* MgTe₄Zn₃ (Pmm2, no. 25): PBEsol lowest zone-center optical phonon frequency (negative if imaginary) 44.53 1/cm, mean phonon thermal conductivity κ_ph at a temperature of 300 K 11.75 W/m·K, average lattice thermal conductivity of the isotopically pure crystal at room temperature 12.10 W/m·K
* Ba2Ca2P2O (I4/mmm): r²SCAN lowest zone-center optical phonon frequency (negative if imaginary) 72.45 1/cm, mean phonon thermal conductivity κ_ph at a temperature of 300 K 4.280 W/m·K, lattice contribution to the thermal conductivity normal to the c axis at room temperature 5.092 W/m·K, lattice thermal conductivity κ_L along c at room temperature 2.655 W/m·K, average lattice thermal conductivity of the isotopically pure crystal at room temperature 4.311 W/m·K